[PET-OMAD-S (machine-learned potential)] LaAuAl₃ in I4mm, neutral vacancy on the Au sublattice, 25-atom host supercell, chemical potentials taken from the elemental phases: formation energy = 2.3 eV
[DFT (r2SCAN)] In₂AlP₃ in P3m1, neutral interstitial Ar, 24-atom host supercell, chemical potentials taken from the elemental phases: formation energy = 4.7 eV